Computed values

| Formula | Case | Method | Remark | ΔE_rxn for the ligand-uptake step [eV] |
|---|---|---|---|---|
| clean (-111)-oriented slab of monoclinic HfO2 | reaction Hf(Me2amd)* + H(Me2amd)(g) → Hf(Me2amd)2* + H* (on O) (Me2amd = N,N'-dimethylacetamidinate) at a top Hf atom (originally bonded to 6 O), cell area 1.31 nm² | rev-vdW-DF2//r2SCAN+rVV10 | not checked against measurements; a state may be metastable | -0.71 |
| β-ZrF4(100) surface | reaction Zr(dmae)2* + F* + Hdmae(g) → Zr(dmae)3* + HF(g) (dmae = 2-dimethylaminoethoxide) at a top Zr atom (originally bonded to 6 F), cell area 1.54 nm² | r2SCAN+rVV10 | not checked against measurements; a state may be metastable | 0.24 |
| SnO2(110) (rutile, fluorinated, F coverage 9.3 nm⁻²) | reaction Sn(CH3)2* + F* + Al(CH3)3(g) → Sn(CH3)3* + AlF(CH3)2(g) at a top Sn atom (originally bonded to 5 O and 1 F), cell area 1.29 nm² | ωB97M-V//r2SCAN+rVV10 | not checked against measurements; a state may be metastable; sensitive to the slab's thickness | -0.68 |
| GaF3(01-12) (6-fold coordinated site) | reaction GaBr2* + F* + SiBr4(g) → GaBr3* + SiFBr3(g) at a top Ga atom (originally bonded to 6 F), cell area 2.01 nm² | HSE06-D3(BJ)//r2SCAN+rVV10 | not checked against measurements; a state may be metastable | 0.18 |
| α-AlF3(01-12) at its sixfold site | reaction Al(CH3CN)* + CH3CN(g) → Al(CH3CN)2* at a top Al atom (originally bonded to 6 F), 1.92 nm² cell | rev-vdW-DF2//r2SCAN+rVV10 | not checked against measurements; a state may be metastable | 0.14 |